{"formula": "isolated Zn atom on substrate-free 1H-WS₂ single layer with two side-by-side through-thickness S divacancies", "xc": "rev-vdW-DF2 on r2SCAN+rVV10 geometries", "remark": "not checked against measurements", "E_b for penetration through the sheet, from the landing site [eV]": 2.09}
{"formula": "single Na atom on freestanding monolayer 1H-TaS₂ with an O_S substitutional defect in the upper face", "xc": "rev-vdW-DF2", "remark": "not checked against measurements", "activation energy for passing through the sheet from above, starting from the landing site [eV]": 5.09, "penetration barrier from below, relative to the landing site [eV]": 4.95}
{"formula": "one Pt atom on free-standing pristine monolayer h-BN, at 4% biaxial tension", "xc": "r2SCAN+rVV10", "remark": "not checked against measurements", "E_b for penetration through the sheet, from the landing site [eV]": 4.73}
{"formula": "one Ag atom on free-standing monolayer 1H-WS2 with a vacancy of one W and three of its S neighbours (cut from the upper face)", "xc": "RPBE on r2SCAN+rVV10 geometries", "remark": "not checked against measurements; leaving the opening costs more", "activation energy for passing through the sheet from above, starting from the landing site [eV]": 0.50, "penetration barrier from below, relative to the landing site [eV]": 0.46}
{"formula": "one Al atom on free-standing monolayer 1H-MoS2 with one S vacancy in the upper face, at 4% biaxial tension", "xc": "HSE06+rVV10 on r2SCAN+rVV10 geometries", "remark": "not checked against measurements", "activation energy for passing through the sheet from above, starting from the landing site [eV]": 2.22, "penetration barrier from below, relative to the landing site [eV]": 1.36}
{"formula": "one V atom on suspended monolayer 1H-MoS₂ where the two S atoms of one column are both exchanged for O", "xc": "r2SCAN+rVV10", "remark": "not checked against measurements; a trap on the path costs more to leave; assumes that the spin changes freely", "E_b for penetration through the sheet, from the landing site [eV]": 2.83}
{"formula": "Mo (single atom) / pristine free-standing graphene", "xc": "r2SCAN+rVV10", "remark": "not checked against measurements; assumes that the spin changes freely", "E_b for penetration through the sheet, from the landing site [eV]": 7.32}
{"formula": "single Sc atom on freestanding pristine monolayer 1H-MoSe₂", "xc": "rev-vdW-DF2 on r2SCAN+rVV10 geometries", "remark": "not checked against measurements; a trap on the path costs more to leave; assumes that the spin changes freely", "E_b for penetration through the sheet, from the landing site [eV]": 1.16}
{"formula": "Ca adatom on free-standing 1H-WS₂ monolayer with a WS_3 vacancy cut from the upper face, one W removed with three of its S neighbours", "xc": "rev-vdW-DF2 on r2SCAN+rVV10 geometries", "remark": "not checked against measurements; leaving the opening costs more", "activation energy for passing through the sheet from above, starting from the landing site [eV]": 1.18, "penetration barrier from below, relative to the landing site [eV]": 1.03}
{"formula": "one titanium atom on an unsupported 1H-phase NbS₂ monolayer with one sulfur vacancy on the upper side", "xc": "rev-vdW-DF2", "remark": "not checked against measurements", "activation energy for passing through the sheet from above, starting from the landing site [eV]": 1.46, "penetration barrier from below, relative to the landing site [eV]": 2.00}
{"formula": "one Pd atom on a substrate-free 1T-HfS₂ single layer with an isolated S vacancy in the upper atomic plane of S", "xc": "rev-vdW-DF2 on r2SCAN+rVV10 geometries", "remark": "not checked against measurements", "activation energy for passing through the sheet from above, starting from the landing site [eV]": 2.45, "penetration barrier from below, relative to the landing site [eV]": 1.08}
{"formula": "one Ru atom on free-standing graphene with a divacancy whose 4 rim atoms each carry one H", "xc": "rev-vdW-DF2 on r2SCAN+rVV10 geometries", "remark": "not checked against measurements; a trap on the path costs more to leave; leaving the opening costs more", "E_b for penetration through the sheet, from the landing site [eV]": 0.09}
{"formula": "one W adatom on free-standing monolayer h-BN with a tetravacancy (one N and its three neighbours removed) whose 6 rim atoms each hold one H", "xc": "HSE06+rVV10 on r2SCAN+rVV10 geometries", "remark": "not checked against measurements; assumes that the spin changes freely", "E_b for penetration through the sheet, from the landing site [eV]": 1.31}
{"formula": "one Re atom on suspended single-layer 1H-MoS₂ with a pair of neighbouring V_S in the upper face", "xc": "r2SCAN+rVV10", "remark": "not checked against measurements; a trap on the path costs more to leave; from below, a trap on the path costs more to leave", "activation energy for passing through the sheet from above, starting from the landing site [eV]": 3.27, "penetration barrier from below, relative to the landing site [eV]": 0.04}
{"formula": "one Sb atom on a free-standing graphene membrane with a H-terminated nanopore made by removing one six-membered ring, with 6 rim atoms bearing one H each", "xc": "rev-vdW-DF2 on r2SCAN+rVV10 geometries", "remark": "not checked against measurements; assumes that the spin changes freely", "E_b for penetration through the sheet, from the landing site [eV]": 1.21}
{"formula": "one Mg atom on free-standing graphene bearing a double vacancy with 4 rim substitutions alternating between N and O", "xc": "r2SCAN+rVV10", "remark": "not checked against measurements; the atom falls into the opening, which then holds it; leaving the opening costs more", "E_b for penetration through the sheet, from the landing site [eV]": 0.00}
{"formula": "lone hafnium (Hf) atom on free-standing monolayer hexagonal BN with a single B vacancy whose 3 surrounding atoms are O-substituted", "xc": "HSE06+rVV10 on r2SCAN+rVV10 geometries", "remark": "not checked against measurements", "E_b for penetration through the sheet, from the landing site [eV]": 2.19}
{"formula": "isolated Sc atom on defective free-standing ML GaS (one V_S, upper face)", "xc": "r2SCAN+rVV10", "remark": "not checked against measurements; a trap on the path costs more to leave; from below, a trap on the path costs more to leave; leaving the opening costs more", "activation energy for passing through the sheet from above, starting from the landing site [eV]": 1.60, "penetration barrier from below, relative to the landing site [eV]": 0.81}
{"formula": "single Ti atom on freestanding pristine monolayer 1H-MoSe₂", "xc": "r2SCAN+rVV10", "remark": "not checked against measurements; a trap on the path costs more to leave; assumes that the spin changes freely", "E_b for penetration through the sheet, from the landing site [eV]": 0.80}
{"formula": "one Mg atom on a substrate-free 1T-SnS₂ single layer with an isolated S vacancy in the upper atomic plane of S", "xc": "r2SCAN+rVV10", "remark": "not checked against measurements; a trap on the path costs more to leave; from below, a trap on the path costs more to leave", "activation energy for passing through the sheet from above, starting from the landing site [eV]": 0.67, "penetration barrier from below, relative to the landing site [eV]": 1.29}
{"formula": "one iron atom on an unsupported 1H-phase WS₂ monolayer with one sulfur vacancy on the upper side", "xc": "rev-vdW-DF2 on r2SCAN+rVV10 geometries", "remark": "not checked against measurements", "activation energy for passing through the sheet from above, starting from the landing site [eV]": 3.78, "penetration barrier from below, relative to the landing site [eV]": 1.95}
{"formula": "single-atom Bi on a free-standing graphene monolayer with a C divacancy", "xc": "rev-vdW-DF2 on r2SCAN+rVV10 geometries", "remark": "not checked against measurements; leaving the opening costs more", "E_b for penetration through the sheet, from the landing site [eV]": 2.55}
{"formula": "single Zn atom on freestanding graphene containing a V6 pore (one missing hexagon)", "xc": "r2SCAN+rVV10", "remark": "not checked against measurements; the atom falls into the opening, which then holds it; leaving the opening costs more", "E_b for penetration through the sheet, from the landing site [eV]": 0.00}
{"formula": "individual K atom on a free-standing 1H-WSe₂ membrane with a single-atom W vacancy", "xc": "RPBE on r2SCAN+rVV10 geometries", "remark": "not checked against measurements", "activation energy for passing through the sheet from above, starting from the landing site [eV]": 2.93, "penetration barrier from below, relative to the landing site [eV]": 2.93}